Calculated properties

| Crystal | Symmetry | System | Functional | Remark | Result | lab value |
|---|---|---|---|---|---|---|
| ordered W₀.₂₅Mo₀.₇₅S₂ | P6̄m2, hexagonal | +1% biaxial strain in the (0001) plane | PBE+D3(BJ) | - | mean atomic volume 18 Å³ per atom | - |
| DyNbS₄ | I4̄m2, tetragonal | - | MACE-MPA-0 (machine-learned potential) | - | mean atomic volume 26 Å³ per atom | - |
| AuHg | P6₃/mmc, hexagonal | - | r²SCAN | - | density of states within about 0.2 eV of the Fermi energy 0.226 states/eV per atom; ⟨vF⟩ 12.13 10⁵ m/s | - |
| ordered W₀.₅Mo₀.₅O₃ | - | two-dimensional structure, +1.6% biaxial strain in its plane | GGA-PBEsol | doubtful | E_strain 7.888 meV per atom | - |
| Pb2STe | R-3m | +1% biaxial strain in the (11-20) plane | GGA-PBEsol | - | E_strain 1.672 meV per atom; direction-averaged in-plane stress σip (positive for tension) 0.922 GPa | - |
| Hf | Fm-3m | - | GGA-PBEsol | doubtful | crystallographic density Dx 13.78 g/cm³; avg. NN distance rNN 3.122 Å; a-axis length 4.415 Å; mean distance between the hafnium site and the 12 closest atoms 3.122 Å | Hf (P63/mmc): density 13.28 g/cm³ (298 K, from structural data) |
| ordered Zr₀.₅Ti₀.₅N | C2/m, monoclinic | -3% uniaxial strain along [001] | r²SCAN | - | longest Ti bond length in the first coordination shell 2.236 Å; mean ε_trans 0.819 % | - |
| Pb₂TiMoO₆ | P4/mmm, tetragonal | - | GGA-PBE | - | mean atomic volume 13 Å³ per atom | - |